Q: What does r2SCAN+rVV10 give for Cs2NaAs (P6_3/mmc)?
A: The shortest Na–As bond length is 3.14 Å and the shortest Cs–Na bond length is 3.70 Å.

Q: What does r²SCAN give for TaNi4Zn3 (P4/mmm)?
A: The ratio of absorption cross-section to particle volume for a small sphere suspended in water at wavelengths of 400 to 700 nm is 21 μm²/μm³ and the ratio of absorption cross-section to particle volume for a small sphere suspended in water at wavelengths of 700 to 1350 nm is 4.9 μm²/μm³.

Task: estimate the r2SCAN+U result for Ca2MnO4 (Cmce).
Answer: heat of formation -2.78 eV/atom

Q: What does r2SCAN+rVV10 give for BaSr2Ga2 (Cmc21)?
A: The volume is 38.0 Å³/atom.

Q: What does r²SCAN give for La6AlSi2 (Immm)?
A: The 5d orbital population per La atom (occupied states) is 2.2, the centroid of the occupied La 5d PDOS (EF = 0) is -1.35 eV, the 4f orbital population per La atom (occupied states) is 0.1, the centroid of the occupied La 4f PDOS (EF = 0) is -1.06 eV, the 3p orbital population per Al atom (occupied states) is 2.2 and the centroid of the occupied Al 3p PDOS (EF = 0) is -1.13 eV.

Task: estimate the r²SCAN result for LaIr2SnSb (P4/nmm).
Answer: imaginary dielectric function ε2 (interband only) at 3 eV 11 and imaginary dielectric function ε2 (interband only) at 5 eV 8.1

Task: estimate the r²SCAN result for NiRhAs (Pnma).
Answer: optical reflectivity R at 450 nm 51 %, optical reflectivity R at 550 nm 50 %, optical reflectivity R at 633 nm 52 % and optical reflectivity R at 650 nm 53 %

Task: estimate the r2SCAN+rVV10 result for Ba2MgAu3Bi4 (P-4m2).
Answer: shortest Au–Bi bond length 2.78 Å, shortest Mg–Bi bond length 2.94 Å and shortest Ba–Au bond length 3.72 Å

Q: What does r²SCAN give for YMg4Pt2 (P4_2/mnm)?
A: The ⟨V_Bader⟩(Y) is 17.7 Å^3, the ⟨V_Bader⟩(Mg) is 6.9 Å^3 and the ⟨V_Bader⟩(Pt) is 47.5 Å^3.

Q: What does r²SCAN give for Tc2Ru5Ir (Amm2)?
A: The PDOS(EF) of technetium 4d orbitals per eV per atom of Tc is 0.62, the PDOS(EF) of ruthenium 4d orbitals per eV per atom of Ru is 0.67 and the PDOS(EF) of iridium 5d orbitals per eV per atom of Ir is 0.40.

Task: estimate the r²SCAN result for ScAg8Zn4 (I4/mmm).
Answer: plasma frequency ωp 5.63 eV, rms electron group velocity at EF 7.40 ×10⁵ m/s, figure of merit ρ0λ 12.1 ×10⁻¹⁶ Ω m², minimum plasma frequency 5.52 eV, Drude plasma energy (maximum over directions) 5.84 eV and ρλ along the most favorable axis 11.7 ×10⁻¹⁶ Ω m²

Q: What does HSE06 give for Ba2CaIr3O12 (C2/m)?
A: The calculated band gap is 0.00 eV.

Q: What does r2SCAN+rVV10 give for Y6RuTe2 (P-62m)?
A: The heat of formation is -0.83 eV/atom.

Task: estimate the r²SCAN result for GeTaS2 (P63/mmc).
Answer: electric field gradient Vzz at Ge 7.07 ×10²¹ V/m², η of the EFG at Ge 0.00, modulus of the germanium nuclear quadrupole coupling e²Qq/h 33.5 MHz, frequency of the uppermost Ge NQR line 5.58 MHz, electric field gradient Vzz at Ta -9.99 ×10²¹ V/m² and η of the EFG at Ta 0.00

Task: estimate the r2SCAN+rVV10 result for C22H18CoN2O10 (P-1).
Answer: magnetization M 0.06 Bohr magnetons per atom

Q: What does r2SCAN shifted to the HSE06 gap give for K2BaThO4 (P2/m)?
A: The refractive index extrapolated to infinite wavelength is 1.81, the ε_inf is 3.29, the RI at 589 nm is 1.85, the static electronic birefringence is 0.096, the optical anisotropy Δn (589 nm) is 0.105 and the Abbe number is 36.

Task: estimate the r²SCAN result for LiBa2IO6 (Fm-3m).
Answer: frequency of the uppermost O NQR line 2.58 MHz

Task: estimate the r²SCAN result for Ni2Pd8Zn (C2/m).
Answer: ⟨V_Bader⟩(Ni) 11.0 Å^3, ⟨V_Bader⟩(Pd) 15.3 Å^3 and ⟨V_Bader⟩(Zn) 11.2 Å^3

Q: What does r2SCAN+U give for CoTeO3 (Pnma)?
A: The avg. spin mag. moment per Co (own + induced) is 3 Bohr magnetons.

Task: estimate the r²SCAN result for Cs2Cu3SnF12 (P21/c).
Answer: density of states effective mass for electrons 9.0 m_0, Nc at 300 K 6.8e+20 cm^-3, energy distance to the next-lowest conduction band with the same spin orientation 0.20 eV, valence-band hole effective mass 18 m_0, DOS effective mass m*_DOS (holes) 12 m_0 and 300 K effective density of valence-band states NV 1e+21 cm^-3

Q: What does r2SCAN+rVV10 give for AlB12H12 (P-1)?
A: The heat of formation is -0.13 eV/atom.

Q: What does r²SCAN give for La2Pd4Ge3Si (P-4m2)?
A: The PDOS(EF) of lanthanum 5d orbitals per eV per atom of La is 0.75, the PDOS(EF) of lanthanum 4f orbitals per eV per atom of La is 0.089, the PDOS(EF) of palladium 4d orbitals per eV per atom of Pd is 0.30, the PDOS(EF) of germanium 4s orbitals per eV per atom of Ge is 0.046, the PDOS(EF) of germanium 4p orbitals per eV per atom of Ge is 0.51 and the PDOS(EF) of silicon 3p orbitals per eV per atom of Si is 0.31.

Task: estimate the r²SCAN result for PdGeTeO6 (P-31c).
Answer: heat of formation -1.12 eV/atom

Q: What does r²SCAN give for C13H12N4O3S (P2_1/m)?
A: The bandgap (r2SCAN, SOC not included) is 1.86 eV.